* α-cristobalite SiO2(101) slab with 4.9 single Si–OH groups per square nanometer of surface, reaction O-H* + POCl3 → O-POCl2* + HCl (first ligand exchange), lateral cell size 1.63 nm²: transition-state theory on HSE06-D3(BJ)//r²SCAN+rVV10 with a CCSD(T) cluster correction (remark: r2SCAN+rVV10 missed its lab check on barriers) log10 of the rate of crossing the barrier in s⁻¹ (from the gas at 1 Torr, per free site, 100 °C) -13.9, log10 of the rate of crossing the barrier in s⁻¹ (from the gas at 1 Torr, per free site, 200 °C) -11.0, log10 of the rate of crossing the barrier in s⁻¹ (from the gas at 1 Torr, per free site, 300 °C) -9.1, log10 of the rate of crossing the barrier in s⁻¹ (from the gas at 1 Torr, per free site, 400 °C) -7.7, log10 of the rate constant of crossing the barrier in s⁻¹ (from the adsorbed state, 100 °C) -11.2, log10 of the rate constant of crossing the barrier in s⁻¹ (from the adsorbed state, 200 °C) -6.4